First-principles data

Task: estimate the r2SCAN result for full-Heusler VMn₂Si.
Answer: bulk elastic modulus 255 GPa

Task: estimate the r2SCAN result for Ca2FeNbO6 (P1).
Answer: volume per atom 11.7 Å³/atom

Q: What does HSE06+D3 give for NbSeO₄ (P1)?
A: The calculated energy band gap is 1.21 eV.

Task: estimate the r2SCAN result for MgSr₃GeP₄ (P2₁2₁2₁).
Answer: volume per atom 26.0 Å³/atom

Q: What does r2SCAN give for Sc4C2OCl2 (P63mc)?
A: The crystal density is 3.30 g/cm³, the E_coh per atom is 5.95 eV atom⁻¹ and the DOS at the Fermi level is 0.222 per eV per atom.

Q: What does r2SCAN give for Al₂ZnB₂ON₄ (P2₁)?
A: The volume per atom is 9.8 Å³/atom.

Task: estimate the r2SCAN result for a (001) slab of Cr₂CdSeS₃ (Imm2).
Answer: surface energy 0.77 J/m^2

Task: estimate the r2SCAN result for a (110) slab of AlTc₂ (I4/mmm).
Answer: workfunction 4.68 eV